First-principles data

| Compound | Case | Method | Remark | Mean ICOHP per Cl–Ge bond, added Cl with 2 Ge neighbours [eV] | Mean Cl-Ge bond order (ICOBI) for added Cl bonded to 2 Ge |
|---|---|---|---|---|---|
| previously adsorbate-free (110) face of rutile-structure GeO2 in which 2 chlorine atoms take the place of each of 2.8 oxygen atoms per nm² | surface area of 1.07 nm² per cell | r²SCAN+rVV10 | from a provisional projection; sensitive to the slab's thickness | -4.39 | 0.52 |